PtS6Sn2 (No. 12), nanosheet, 2 ML by rev-vdW-DF2 => ionization potential 6.45 eV